Q: What does optB88-vdW//rev-vdW-DF2 give for MoF6 adsorbed on Mo(110) precovered with 10.7 H per nm² (1.12 nm² cell) (remark: the same calculation in rev-vdW-DF2 missed its lab check on clean surfaces; a bond is so stretched that an adsorbate may be little more than its pieces; an adsorbed state may be short-lived; a ligand has nearly left the adsorbed molecule; it binds differently on the clean surface)?
A: The change in adsorption energy from the clean surface (positive if weaker) is 0.47 eV.

Task: estimate the RPBE//rev-vdW-DF2 result for H(ads) on Rh(111) predosed with H to 12.7 atoms per nm² (cell cross-section 1.57 nm^2) (remark: the same calculation in rev-vdW-DF2 missed its lab check on clean surfaces; the clean surface's cell may differ in width).
Answer: change in adsorption energy from the clean surface (positive if weaker) 0.06 eV